Calculated properties

Within HSE, tetragonal CoFe<sub>3</sub>Pd<sub>4</sub> in I4/mmm, no. 139 is found to have a total magnetic moment per atom of 1.66 Bohr magnetons per atom.